DFT results

Crystal	Space group	System	Functional	Result
MnP-type palladium monogermanide	Pnma, orthorhombic	P in dilute solid solution	DFT-r2SCAN	P solution enthalpy 0.17 eV; dissolution energy of phosphorus at saturation 0.55 eV; misfit volume of P -1.8 Å³
Ni<sub>3</sub>GeSi<sub>5</sub>	P3m1, trigonal	P in dilute solid solution	DFT-r2SCAN	P solution enthalpy 0.09 eV; dissolution energy of phosphorus at saturation 0.39 eV; misfit volume of P -1.6 Å³; heat of solution at saturation minus that from the element 0.31 eV
TiTc<sub>2</sub>Si<sub>6</sub>	Fmmm, orthorhombic	P in dilute solid solution	DFT-r2SCAN	P solution enthalpy 0.05 eV; dissolution energy of phosphorus at saturation 1.04 eV; misfit volume of P -0.4 Å³; heat of solution at saturation minus that from the element 0.99 eV
niobium digermanide	Cmcm, orthorhombic	P in dilute solid solution	DFT-r2SCAN	P solution enthalpy -0.21 eV; dissolution energy of phosphorus at saturation 1.58 eV; misfit volume of P -1.8 Å³; heat of solution at saturation minus that from the element 1.79 eV